At the PBEsol's harmonic phonons, and in part a learned potential's expansion of a structure that it relaxed and DFT didn't level, ScAl3N4 [Pmn21] shows a bandgap shift ΔE$_{g}$ due to zero-point motion of -406 meV, a band gap renormalization at 300 K relative to the static lattice of -500 meV and a temperature coefficient of the band gap near 300 K of -0.573 meV/K.